Relaxed structures from a DFT study of K on Y's site in YAl3N4 (Cm)

They can include metastable forms and reference structures, such as a clean host or a free molecule. Learned potentials proposed many of the starting structures, and made any amorphous part.

A periodic cell (Al27KN36Y8, charge +1, atomic moments summing to 0.6 μB), relaxed in r2SCAN with forces of up to 0.25 eV/Å left:
72
Lattice="0 -9.8123 0 9.1326 0 5.0285 -8.6343 -4.9061 5.0669" pbc="T T T"
Y -0.019 -6.929 0.222
Y -0.018 -2.881 0.217
N -0.406 -9.128 1.045
N -0.403 -0.685 1.046
N 0.173 -4.905 1.078
Al 1.823 -4.906 1.973
Al -1.299 -4.905 2.237
Al -1.569 -11.244 2.369
Al -1.569 -8.379 2.367
Al 2.648 -8.216 2.434
Al 2.646 -1.596 2.431
N -1.071 -6.668 3.038
N -1.072 -3.142 3.04
N 4.499 -8.091 3.456
N 4.499 -1.723 3.454
N -1.334 -9.811 3.613
N 4.703 -4.908 3.578
N 1.276 -4.907 3.83
N 1.418 -8.245 3.865
N 1.417 -1.57 3.863
N -4.817 -9.812 4.023
N 7.227 -6.581 4.035
N 7.226 -3.231 4.034
N -4.426 -13.07 4.133
N -4.428 -6.555 4.131
Al 0.485 -6.627 4.203
Al 0.484 -3.187 4.202
Al -5.561 -11.529 4.521
Al 0.42 -9.813 4.462
Al 6.251 -8.174 4.487
Al -5.561 -8.098 4.521
Al 6.25 -1.638 4.486
Al 6.356 -4.906 4.563
K -7.043 -4.902 4.813
Y -2.246 -12.905 5.022
Y -2.25 -6.726 5.019
Y -2.921 -9.817 5.139
Al -4.432 -4.907 5.116
Y 3.122 -4.911 5.153
Y 3.213 -11.465 5.28
Y 3.217 -8.161 5.281
N -2.72 -4.911 6.064
N -0.081 -12.86 6.164
N -0.084 -6.769 6.162
N -5.808 -11.459 6.54
N -2.603 -11.408 6.492
N 5.806 -11.418 6.513
N -5.808 -8.167 6.539
N -2.607 -8.225 6.489
N 5.803 -8.207 6.514
N 5.976 -4.905 6.547
N 0.106 -9.813 6.598
N 3.174 -9.815 6.553
N 3.265 -6.496 6.573
N 3.265 -3.32 6.574
N -5.419 -4.906 6.732
Al -0.888 -11.364 7.187
Al 4.876 -9.813 7.222
Al -0.892 -8.264 7.185
Al -0.712 -4.91 7.162
Al 5 -6.497 7.254
Al 4.999 -3.314 7.255
Al 1.572 -6.564 7.359
Al 1.573 -3.252 7.362
Al -4.023 -11.36 7.6
Al -4.025 -8.267 7.599
Al 1.749 -9.814 7.724
Al -3.621 -4.906 7.721
N 1.001 -4.908 7.78
N 1.863 -11.578 8.6
N 1.863 -8.05 8.597
N -1.946 -4.906 8.716

A periodic cell (Al27KN36Y8, charge +3, atomic moments summing to 0.7 μB), relaxed in r2SCAN with forces of up to 0.41 eV/Å left:
72
Lattice="0 -9.8123 0 9.1326 0 5.0285 -8.6343 -4.9061 5.0669" pbc="T T T"
Y -0.02 -6.879 0.235
Y -0.019 -2.932 0.233
N -0.378 -10.447 1.078
N -0.382 -9.18 1.074
N 0.182 -4.906 1.099
Al 1.86 -4.906 1.973
Al -1.322 -4.906 2.244
Al -1.62 -11.271 2.4
Al -1.622 -8.357 2.399
Al 2.662 -8.211 2.426
Al 2.661 -1.6 2.425
N -1.062 -6.672 3.028
N -1.061 -3.143 3.032
N 4.485 -8.084 3.452
N 4.729 -4.907 3.548
N 4.487 -1.729 3.451
N -1.351 -9.813 3.589
N 6.681 -9.812 3.698
N 1.4 -8.245 3.835
N 1.306 -4.908 3.822
N 1.398 -1.567 3.834
N -4.816 -9.811 4.019
N 7.236 -6.586 4.048
N 7.236 -3.224 4.046
N -4.417 -13.08 4.138
N -4.417 -6.546 4.139
Al 0.502 -6.61 4.177
Al 0.505 -3.205 4.176
Al 0.41 -9.811 4.446
Al -5.548 -11.53 4.528
Al 6.21 -8.153 4.482
Al -5.549 -8.095 4.527
Al 6.209 -1.66 4.482
Al 6.359 -4.905 4.557
K -6.993 -4.906 4.728
Y -2.246 -12.924 5.008
Y -2.247 -6.704 5.005
Al -4.411 -4.906 5.133
Y 3.165 -4.902 5.119
Y -2.92 -9.817 5.15
Y 3.18 -11.475 5.271
Y 3.183 -8.16 5.275
N -2.699 -4.91 6.11
N -0.051 -6.706 6.192
N -0.049 -3.109 6.194
N -5.789 -11.457 6.533
N -2.572 -11.429 6.483
N 5.816 -11.422 6.504
N 3.175 -9.818 6.549
N -5.79 -8.166 6.532
N -2.576 -8.201 6.479
N 5.812 -8.203 6.504
N 5.971 -4.907 6.537
N 0.116 -9.813 6.598
N 3.245 -6.481 6.577
N 3.246 -3.335 6.582
N -5.438 -4.906 6.71
Al -0.879 -11.361 7.208
Al 4.875 -9.814 7.22
Al -0.881 -8.265 7.205
Al -0.85 -4.908 7.17
Al 1.573 -13.004 7.347
Al 1.573 -6.623 7.345
Al 4.989 -6.483 7.259
Al 4.991 -3.33 7.258
Al -4.005 -11.361 7.58
Al -4.006 -8.265 7.58
Al 1.757 -9.814 7.729
Al -3.647 -4.906 7.744
N 0.929 -4.908 7.81
N 1.859 -11.589 8.615
N 1.858 -8.04 8.612

A periodic cell (Al27KN36Y8, charge +3, atomic moments summing to 2 μB), relaxed in r2SCAN with forces of up to 0.53 eV/Å left:
72
Lattice="0 -9.8123 0 9.1326 0 5.0285 -8.6343 -4.9061 5.0669" pbc="T T T"
Y -0.011 -6.877 0.244
Y -0.012 -2.93 0.239
N -0.531 -9.175 0.971
N -0.525 -0.637 0.97
N 0.174 -4.903 1.1
Al 1.857 -4.905 1.98
Al -1.323 -4.906 2.245
Al -1.626 -11.279 2.395
Al -1.629 -8.347 2.394
Al 2.676 -8.209 2.443
Al 2.675 -1.602 2.441
N -1.056 -6.677 3.027
N -1.058 -3.137 3.03
N 4.493 -8.084 3.444
N 4.495 -1.731 3.445
N -1.322 -9.813 3.56
N 4.736 -4.908 3.55
N 6.674 0 3.675
N 1.3 -4.907 3.825
N 1.419 -8.242 3.855
N 1.417 -1.572 3.854
N -4.801 -9.811 4.035
N 7.245 -6.585 4.048
N 7.243 -3.229 4.045
N -4.422 -13.08 4.141
N -4.421 -6.546 4.142
Al 0.51 -6.615 4.185
Al 0.508 -3.2 4.185
Al 0.43 -9.812 4.438
Al -5.542 -11.527 4.539
Al 6.236 -8.161 4.485
Al -5.541 -8.098 4.541
Al 6.235 -1.652 4.484
Al 6.366 -4.907 4.558
K -7.017 -4.896 4.77
Y -2.249 -12.924 5.004
Y -2.248 -6.707 5.002
Y -2.887 -9.816 5.136
Al -4.417 -4.907 5.132
Y 3.164 -4.91 5.112
Y 3.209 -11.467 5.281
Y 3.214 -8.16 5.282
N -2.705 -4.911 6.095
N -0.052 -6.701 6.198
N -0.051 -3.115 6.201
N -5.795 -11.459 6.539
N -2.567 -11.427 6.477
N 5.803 -11.424 6.513
N -5.794 -8.165 6.541
N -2.571 -8.205 6.474
N 5.799 -8.2 6.515
N 5.972 -4.906 6.542
N 0.115 -9.814 6.596
N 3.172 -9.816 6.563
N 3.243 -6.477 6.579
N 3.243 -3.34 6.578
N -5.442 -4.906 6.713
Al -0.875 -11.362 7.209
Al 4.871 -9.814 7.234
Al -0.877 -8.265 7.207
Al -0.837 -4.909 7.166
Al 4.984 -6.479 7.264
Al 4.984 -3.333 7.262
Al 1.576 -13.006 7.353
Al 1.577 -6.623 7.353
Al -3.996 -11.359 7.579
Al -3.997 -8.269 7.579
Al 1.75 -9.815 7.728
Al -3.638 -4.907 7.738
N 0.938 -4.909 7.825
N 1.864 -11.587 8.621
N 1.864 -8.043 8.62

A periodic cell (Al54KN72Y17, charge +3, atomic moments summing to 0.7 μB), relaxed in r2SCAN:
144
Lattice="-6.4205 -3.2708 -10.0826 -5.9223 -11.4476 0.0128 -11.8446 6.5415 0.0256" pbc="T T T"
Al -20.016 -8.175 -10.035
Y -18.171 0.485 -9.881
Y -12.259 -11.865 -9.835
N -18.274 -8.177 -9.022
N -6.658 -2.649 -8.853
N -12.163 -10.002 -8.81
N -12.261 -6.643 -8.759
N -6.648 -3.905 -8.845
N -12.268 -3.356 -8.799
N -18.078 -1.322 -8.769
N -15.53 -9.833 -8.71
N -15.556 -6.534 -8.702
N -18.073 -4.69 -8.729
N -12.17 -0.147 -8.744
N -9.538 -8.169 -8.632
N -21.301 -4.905 -8.587
N -9.595 -4.927 -8.565
N -15.445 -3.205 -8.647
N -9.589 -1.695 -8.579
N -15.361 0.042 -8.639
N -20.985 -8.174 -8.392
Al -16.464 -8.191 -8.177
Al -10.478 -9.828 -8.009
Al -10.572 -6.591 -7.989
Al -16.385 -4.801 -7.969
Al -10.614 -3.318 -7.999
Al -16.381 -1.541 -8.013
Al -10.501 -0.072 -7.962
Al -13.689 -9.88 -7.734
Al -13.74 -6.597 -7.657
Al -19.591 -1.497 -7.677
Al -21.502 -6.537 -7.603
Al -19.524 -4.71 -7.642
Al -13.705 -3.317 -7.64
Al -7.966 -1.812 -7.584
Al -13.602 -0.142 -7.637
Al -15.611 1.655 -7.636
Al -7.957 -4.752 -7.543
Al -19.199 -8.192 -7.393
N -13.506 -11.581 -6.913
N -13.648 -8.279 -6.669
N -19.653 -6.413 -6.663
N -7.564 -6.388 -6.744
N -19.473 -3.103 -6.668
N -13.662 -4.971 -6.643
N -13.542 -1.704 -6.624
N -13.717 1.523 -6.625
N -7.69 -3.258 -6.456
N -17.345 -8.196 -6.393
N -11.054 -9.819 -6.177
N -11.139 -3.328 -6.156
N -16.918 -1.561 -6.172
N -5.011 -1.643 -6.227
N -16.867 1.69 -6.202
N -11.104 -6.585 -6.132
N -17.013 -4.871 -6.116
N -11.034 -0.019 -6.104
Al -11.939 -11.47 -5.741
Al -17.8 0.063 -5.669
Al -11.993 -8.226 -5.618
Al -17.981 -6.45 -5.646
Al -12.01 -4.964 -5.625
Al -5.972 -3.237 -5.635
Al -17.868 -3.146 -5.646
Al -11.939 -1.675 -5.588
Al -12.018 1.51 -5.562
Y -15.303 -8.135 -5.198
Y -9.11 -6.573 -5.118
Y -8.948 0.036 -5.089
Y -9.115 -9.829 -5.048
Y -9.27 -3.287 -4.962
Y -15.022 -1.673 -5.011
Y -15.093 -4.902 -4.935
Y -3.184 -1.621 -4.807
Y -15.072 1.59 -4.798
N -6.667 0.043 -3.936
N -18.189 -6.758 -3.764
N -9.03 -1.589 -3.751
N -9.118 1.761 -3.806
N -8.708 -11.377 -3.659
N -8.934 -8.178 -3.727
N -14.91 -6.636 -3.691
N -8.925 -4.978 -3.745
N -18.138 -3.067 -3.716
N -12.216 -8.191 -3.578
N -6.237 -6.499 -3.596
N -12.24 -4.941 -3.581
N -14.876 -3.266 -3.578
N -6.245 -3.232 -3.599
N -12.24 -1.674 -3.564
N -14.904 -0.112 -3.582
N -12.285 1.578 -3.565
N -14.872 3.243 -3.534
Al -7.288 -1.559 -3.074
Al -7.351 1.663 -3.098
Al -7.241 -8.113 -2.964
Al -7.22 -4.892 -3.015
Al -13.192 -6.567 -2.946
Al -13.16 -3.319 -2.878
Al -13.188 -0.078 -2.886
Al -13.164 3.206 -2.862
Al -16.516 -6.684 -2.768
Al -18.883 -4.825 -2.772
Al -10.433 -8.205 -2.654
Al -16.494 -3.142 -2.715
Al -10.479 -1.596 -2.652
Al -10.423 -4.954 -2.641
Al -10.485 1.656 -2.587
Al -4.554 -3.267 -2.531
Al -16.377 -0.059 -2.472
N -17.029 -4.924 -2.324
Al -3.739 0.039 -2.14
N -10.196 -6.573 -1.704
N -10.26 -3.281 -1.749
N -4.36 -4.913 -1.589
N -4.313 -1.654 -1.552
N -10.366 0.003 -1.622
N -10.237 -9.72 -1.522
N -10.411 3.336 -1.522
N -16.29 -1.73 -1.433
N -7.82 -1.593 -1.173
N -7.891 1.663 -1.195
N -7.771 -4.895 -1.143
N -2.095 0.018 -1.078
N -7.651 -8.184 -1.013
N -13.612 -6.516 -0.991
N -13.742 -0.023 -1.024
N -13.587 -3.291 -0.937
N -13.604 3.274 -0.944
Al -8.607 -6.558 -0.661
Al -8.651 -3.268 -0.728
Al -8.734 0.012 -0.633
Al -8.689 3.309 -0.601
Al -14.579 -1.665 -0.503
Al -2.747 -1.672 -0.451
Al -14.603 1.651 -0.519
Al -8.665 -9.747 -0.441
K -16.144 -4.873 -0.258
Y -11.555 -6.751 -0.059
Y -5.921 -1.732 -0.055
Y -5.96 1.531 -0.097
Y -5.875 -5.047 -0.02
Y -11.538 -3.027 -0.023
Y -11.806 0.257 0.012

A periodic cell (Al54KN72Y17, charge -2), relaxed in r2SCAN with forces of up to 0.12 eV/Å left:
144
Lattice="-6.4205 -3.2708 -10.0826 -5.9223 -11.4476 0.0128 -11.8446 6.5415 0.0256" pbc="T T T"
Y -18.257 -9.811 -10.054
Y -12.342 -4.914 -10.058
Y -12.346 -1.631 -10.051
Y -18.254 0.093 -10.051
Y -18.264 -6.532 -10.047
N -12.197 -9.839 -8.754
N -18.094 -8.176 -8.71
N -12.194 -6.558 -8.725
N -18.093 -4.889 -8.718
N -12.193 -3.275 -8.711
N -18.123 -1.609 -8.736
N -12.177 0.01 -8.713
N -12.169 -12.975 -8.606
N -15.437 -9.816 -8.599
N -21.325 -8.177 -8.573
N -9.528 -8.182 -8.617
N -15.438 -6.538 -8.597
N -21.333 -4.905 -8.594
N -9.537 -4.909 -8.604
N -15.443 -3.257 -8.595
N -9.531 -1.637 -8.6
N -15.41 0.001 -8.598
N -18.09 1.526 -8.579
Al -10.496 -9.838 -8.007
Al -16.395 -8.18 -7.972
Al -22.339 -6.558 -7.956
Al -10.485 -6.543 -7.99
Al -16.4 -4.895 -7.968
Al -10.479 -3.272 -7.984
Al -16.424 -1.604 -7.987
Al -10.471 -0.005 -7.978
Al -16.413 1.654 -7.96
Al -13.657 -9.836 -7.619
Al -19.59 -8.175 -7.612
Al -13.672 -6.547 -7.615
Al -19.585 -4.9 -7.616
Al -7.741 -4.902 -7.62
Al -13.677 -3.266 -7.608
Al -19.591 -1.62 -7.608
Al -7.733 -1.641 -7.62
Al -13.666 0.009 -7.615
N -13.544 -8.185 -6.651
N -13.57 -11.435 -6.586
N -7.662 -6.557 -6.602
N -19.442 -6.536 -6.636
N -13.563 -4.907 -6.627
N -19.459 -3.268 -6.638
N -7.638 -3.273 -6.609
N -13.538 -1.63 -6.629
N -13.532 1.64 -6.626
N -11.061 -9.817 -6.134
N -16.962 -8.177 -6.105
N -11.066 -6.54 -6.122
N -16.961 -4.897 -6.102
N -11.055 -3.272 -6.109
N -16.989 -1.623 -6.118
N -5.111 -1.648 -6.077
N -11.046 0.001 -6.108
N -16.952 1.638 -6.041
Al -11.934 -11.461 -5.59
Al -11.942 -8.182 -5.616
Al -17.849 -6.538 -5.588
Al -6.029 -6.529 -5.612
Al -11.947 -4.904 -5.603
Al -17.863 -3.263 -5.591
Al -6.013 -3.274 -5.598
Al -11.934 -1.632 -5.596
Al -11.929 1.639 -5.599
Y -9.126 -9.79 -5.067
Y -15.029 -8.212 -5.031
Y -20.94 -6.554 -5.021
Y -9.151 -6.537 -5.013
Y -15.046 -4.903 -4.989
Y -9.127 -3.271 -5.015
Y -15.06 -1.601 -5.045
Y -9.127 -0.014 -5.001
Y -15.022 1.648 -5.005
N -9.008 -11.433 -3.758
N -8.994 -8.179 -3.679
N -14.877 -6.585 -3.71
N -8.986 -4.904 -3.665
N -14.872 -3.218 -3.714
N -8.97 -1.649 -3.654
N -14.895 0.006 -3.666
N -8.971 1.624 -3.665
N -14.905 3.277 -3.652
N -12.233 -8.18 -3.578
N -18.169 -6.542 -3.565
N -6.318 -6.545 -3.559
N -12.234 -4.903 -3.561
N -18.167 -3.26 -3.567
N -6.326 -3.282 -3.557
N -12.212 -1.625 -3.554
N -6.304 -0.003 -3.557
N -12.23 1.641 -3.556
Al -7.315 -11.438 -2.943
Al -7.286 -8.183 -2.942
Al -13.196 -6.553 -2.938
Al -7.278 -4.91 -2.937
Al -13.194 -3.253 -2.935
Al -7.256 -1.635 -2.929
Al -13.193 0.004 -2.928
Al -7.259 1.622 -2.936
Al -13.199 3.284 -2.918
Al -10.48 -8.174 -2.579
Al -16.367 -6.527 -2.579
Al -10.47 -4.902 -2.565
Al -16.363 -3.279 -2.58
Al -4.559 -3.281 -2.591
Al -10.457 -1.634 -2.558
Al -16.384 -0.01 -2.556
Al -4.492 0.001 -2.565
Al -10.457 1.648 -2.563
N -16.148 -4.903 -1.731
N -10.401 -9.784 -1.591
N -10.347 -6.537 -1.589
N -4.417 -4.913 -1.606
N -10.345 -3.271 -1.574
N -4.474 -1.663 -1.61
N -16.245 -1.641 -1.589
N -10.337 0.003 -1.583
N -10.326 3.28 -1.598
N -2.15 0.002 -1.218
N -7.864 -8.186 -1.079
N -13.744 -6.553 -1.071
N -7.849 -4.908 -1.068
N -13.745 -3.257 -1.072
N -7.849 -1.635 -1.06
N -13.763 0.008 -1.067
N -7.842 1.633 -1.069
N -13.778 3.283 -1.058
Al -8.758 -9.83 -0.584
Al -8.727 -6.554 -0.56
Al -14.684 -4.904 -0.584
Al -8.729 -3.273 -0.552
Al -14.646 -1.636 -0.553
Al -2.834 -1.617 -0.6
Al -8.73 0.005 -0.553
Al -14.648 1.647 -0.552
Al -8.725 3.278 -0.563
K -5.975 -11.453 -0.052
Y -5.913 -8.267 0.009
Y -5.913 -4.929 0.005
Y -11.842 0.023 0.02

A periodic cell (Al54KN72Y17, charge +2), relaxed in r2SCAN with forces of up to 0.22 eV/Å left:
144
Lattice="-6.4205 -3.2708 -10.0826 -5.9223 -11.4476 0.0128 -11.8446 6.5415 0.0256" pbc="T T T"
Al -20.028 -8.186 -10.033
Y -18.164 0.514 -9.924
Y -12.261 -11.873 -9.847
N -18.27 -8.191 -9.026
N -12.162 -10.017 -8.795
N -6.643 -3.904 -8.819
N -12.282 -3.368 -8.781
N -6.674 -2.648 -8.82
N -18.088 -1.286 -8.773
N -15.529 -9.848 -8.701
N -12.276 -6.641 -8.743
N -15.561 -6.541 -8.688
N -18.071 -4.675 -8.732
N -12.175 -0.161 -8.733
N -9.55 -8.167 -8.621
N -21.3 -4.912 -8.575
N -9.603 -4.932 -8.552
N -15.455 -3.199 -8.635
N -9.595 -1.699 -8.563
N -15.359 0.041 -8.635
N -20.965 -8.181 -8.368
Al -16.463 -8.206 -8.171
Al -10.477 -9.838 -7.993
Al -10.585 -6.593 -7.974
Al -16.393 -4.796 -7.952
Al -10.624 -3.325 -7.986
Al -16.395 -1.524 -8.01
Al -10.508 -0.081 -7.948
Al -13.686 -9.893 -7.719
Al -19.595 -1.483 -7.674
Al -13.751 -6.597 -7.632
Al -21.481 -6.54 -7.574
Al -19.516 -4.705 -7.637
Al -13.721 -3.323 -7.62
Al -7.971 -1.818 -7.566
Al -13.611 -0.152 -7.627
Al -15.616 1.653 -7.634
Al -7.957 -4.753 -7.528
Al -19.192 -8.209 -7.394
N -13.497 -11.59 -6.893
N -13.659 -8.29 -6.655
N -19.639 -6.416 -6.678
N -7.586 -6.389 -6.719
N -19.481 -3.094 -6.673
N -13.697 -4.972 -6.611
N -13.553 -1.709 -6.606
N -13.713 1.509 -6.615
N -17.34 -8.22 -6.406
N -7.694 -3.26 -6.429
N -11.051 -9.822 -6.158
N -4.983 -1.649 -6.187
N -16.931 -1.547 -6.175
N -16.881 1.691 -6.205
N -11.128 -6.585 -6.12
N -17.037 -4.871 -6.113
N -11.156 -3.338 -6.145
N -11.034 -0.037 -6.092
Al -11.924 -11.48 -5.719
Al -17.818 0.067 -5.657
Al -12.005 -8.233 -5.603
Al -17.978 -6.475 -5.647
Al -12.04 -4.967 -5.603
Al -5.967 -3.232 -5.613
Al -17.884 -3.127 -5.633
Al -11.953 -1.684 -5.57
Al -12.02 1.494 -5.552
Y -15.318 -8.149 -5.176
Y -9.135 -6.561 -5.106
Y -8.948 0.028 -5.076
Y -9.09 -9.831 -5.024
Y -15.046 -1.687 -4.998
Y -15.148 -4.917 -4.875
Y -9.284 -3.292 -4.95
Y -3.116 -1.643 -4.786
Y -15.084 1.57 -4.8
N -6.673 0.036 -3.922
N -18.212 -6.874 -3.814
N -9.116 1.738 -3.795
N -8.953 -8.162 -3.721
N -14.912 -6.669 -3.674
N -8.936 -4.975 -3.726
N -18.156 -2.99 -3.733
N -9.032 -1.598 -3.731
N -8.654 -11.381 -3.643
N -12.218 -8.202 -3.563
N -6.244 -6.47 -3.587
N -12.244 -4.953 -3.561
N -14.872 -3.26 -3.564
N -6.256 -3.231 -3.578
N -14.913 -0.121 -3.572
N -12.288 1.531 -3.558
N -12.239 -1.689 -3.547
N -14.892 3.206 -3.524
Al -7.29 -1.567 -3.055
Al -7.355 1.653 -3.085
Al -7.246 -8.091 -2.975
Al -7.229 -4.884 -3
Al -13.205 -6.58 -2.935
Al -13.168 -3.328 -2.864
Al -13.195 -0.097 -2.879
Al -13.165 3.166 -2.88
Al -16.558 -6.648 -2.761
Al -18.79 -4.799 -2.791
Al -16.523 -3.203 -2.71
Al -10.439 -8.207 -2.643
Al -10.433 -4.955 -2.623
Al -10.483 -1.603 -2.634
Al -10.49 1.643 -2.582
Al -4.561 -3.275 -2.521
Al -16.385 -0.068 -2.46
N -17.001 -4.941 -2.361
Al -3.702 0.038 -2.134
N -10.205 -6.575 -1.688
N -10.263 -3.284 -1.726
N -4.376 -4.918 -1.568
N -4.308 -1.651 -1.551
N -10.362 -0.008 -1.605
N -10.234 -9.727 -1.517
N -10.414 3.303 -1.534
N -16.294 -1.732 -1.43
N -7.819 -1.602 -1.153
N -7.884 1.651 -1.181
N -7.779 -4.898 -1.125
N -2.089 0.017 -1.058
N -7.658 -8.181 -1.008
N -13.614 -6.529 -0.982
N -13.747 -0.023 -1.014
N -13.588 -3.294 -0.924
N -13.61 3.265 -0.946
Al -8.658 -3.272 -0.701
Al -8.615 -6.564 -0.649
Al -8.733 0.005 -0.615
Al -8.699 3.299 -0.608
Al -14.588 -1.666 -0.5
Al -14.614 1.652 -0.51
Al -8.664 -9.753 -0.434
Al -2.744 -1.674 -0.448
K -16.15 -4.783 -0.216
Y -11.567 -6.765 -0.052
Y -5.957 1.517 -0.088
Y -5.884 -5.058 0.002
Y -11.547 -3.027 -0.008
Y -5.918 -1.737 -0.048
Y -11.812 0.278 0.016

A periodic cell (Al54KN72Y17, charge +4), relaxed in r2SCAN with forces of up to 0.12 eV/Å left:
144
Lattice="-6.4205 -3.2708 -10.0826 -5.9223 -11.4476 0.0128 -11.8446 6.5415 0.0256" pbc="T T T"
Y -12.324 -8.32 -10.066
Y -12.433 -4.981 -10.036
Y -12.45 -1.631 -10.022
Y -18.252 0.267 -9.853
Y -12.233 -11.737 -9.804
K -6.876 -3.256 -9.713
N -12.2 -9.971 -8.676
N -21.198 -8.172 -8.659
N -18.133 -8.14 -8.723
N -12.211 -6.648 -8.741
N -18.158 -4.856 -8.713
N -9.451 -4.917 -8.683
N -12.188 -3.307 -8.743
N -9.442 -1.643 -8.651
N -18.171 -1.51 -8.731
N -15.389 -0.029 -8.676
N -12.205 0.048 -8.737
N -15.456 -9.804 -8.594
N -9.552 -8.216 -8.628
N -15.467 -6.548 -8.607
N -21.306 -4.883 -8.624
N -15.482 -3.268 -8.636
Al -16.019 1.653 -8.092
Al -16.439 -8.166 -8.004
Al -21.886 -6.561 -7.962
Al -10.52 -6.609 -7.993
Al -16.437 -4.913 -7.999
Al -10.492 -3.283 -8.003
Al -16.423 -1.63 -8.012
Al -10.519 0.054 -7.992
N -11.901 -13.06 -7.855
Al -10.469 -9.842 -7.931
N -17.873 1.593 -7.928
Al -13.738 -9.818 -7.606
Al -7.829 -8.191 -7.625
Al -13.701 -6.584 -7.621
Al -19.59 -4.841 -7.563
Al -13.702 -3.302 -7.633
Al -13.655 -0.029 -7.601
Al -19.518 -8.168 -7.537
Al -7.902 -4.948 -7.453
Al -7.883 -1.602 -7.42
N -13.613 -4.935 -6.653
N -13.601 -1.664 -6.667
N -13.577 -8.209 -6.614
N -7.77 -6.602 -6.572
N -7.833 -3.281 -6.564
N -13.748 1.619 -6.601
N -13.681 -11.392 -6.517
N -19.721 -6.506 -6.527
N -19.55 -3.24 -6.535
N -17.239 1.615 -6.469
N -5.348 -1.622 -6.377
N -11.116 -3.287 -6.162
N -16.991 -1.637 -6.152
N -17.136 -8.187 -6.147
N -11.097 -6.551 -6.143
N -17.062 -4.929 -6.127
N -11.166 0.008 -6.149
N -10.964 -9.824 -6.032
Al -6.209 -3.267 -5.656
Al -12.041 -11.323 -5.585
Al -11.967 -8.188 -5.593
Al -6.144 -6.676 -5.624
Al -17.952 -6.547 -5.581
Al -12 -4.929 -5.637
Al -17.872 -3.262 -5.613
Al -12 -1.659 -5.635
Al -12.062 1.623 -5.579
Y -15.164 -8.179 -5.065
Y -15.335 1.652 -5.053
Y -9.244 -6.628 -4.956
Y -15.118 -4.907 -5.028
Y -15.066 -1.638 -5.028
Y -9.299 0.023 -4.96
Y -9.301 -3.306 -4.926
Y -9.034 -9.93 -4.776
Y -3.378 -1.512 -4.815
N -14.958 -6.561 -3.692
N -9.006 -4.972 -3.652
N -14.943 -3.264 -3.672
N -6.296 -3.302 -3.672
N -8.998 -1.632 -3.666
N -14.949 0.055 -3.718
N -9.026 1.686 -3.669
N -14.938 3.295 -3.721
N -12.244 -8.17 -3.563
N -8.962 -8.25 -3.574
N -18.118 -6.599 -3.592
N -6.298 -6.543 -3.605
N -12.256 -4.92 -3.577
N -18.112 -3.231 -3.591
N -12.266 -1.642 -3.596
N -6.256 -0.02 -3.592
N -12.256 1.636 -3.572
N -8.775 -11.489 -3.059
Al -13.248 -6.539 -2.973
Al -13.223 -3.281 -2.961
Al -7.302 -1.65 -2.954
Al -13.223 0.013 -2.973
Al -7.318 1.677 -2.954
Al -7.213 -8.176 -2.87
Al -18.634 -4.921 -2.864
Al -7.303 -4.948 -2.948
Al -13.182 3.249 -2.941
Al -4.606 -3.315 -2.591
Al -10.502 -1.645 -2.553
Al -10.54 -8.167 -2.544
Al -16.386 -6.582 -2.52
Al -10.499 -4.938 -2.54
Al -16.378 -3.236 -2.515
Al -16.39 -0.007 -2.534
Al -10.514 1.65 -2.541
Al -4.672 0.005 -2.418
N -16.519 -4.906 -1.575
N -4.418 -4.897 -1.611
N -10.393 -3.293 -1.583
N -4.546 -1.706 -1.598
N -10.388 -0.009 -1.605
N -2.237 -0.022 -1.554
N -10.454 -9.775 -1.532
N -10.355 -6.568 -1.545
N -16.351 -1.605 -1.481
N -10.459 3.253 -1.491
N -13.875 -6.538 -1.12
N -7.832 -4.92 -1.075
N -13.86 -3.276 -1.108
N -7.885 -1.658 -1.103
N -13.78 0.007 -1.11
N -7.894 1.618 -1.116
N -13.714 3.281 -1.061
N -7.729 -8.203 -0.986
Al -2.909 -1.739 -0.662
Al -8.813 -9.717 -0.617
Al -14.783 -4.899 -0.637
Al -8.765 -3.302 -0.565
Al -14.657 -1.6 -0.58
Al -8.774 -0.024 -0.594
Al -14.639 1.639 -0.557
Al -8.771 3.241 -0.61
Al -8.719 -6.558 -0.531
Y -11.938 -6.502 -0.001
Y -11.93 -3.23 0.01
Y -11.867 0.08 0.011
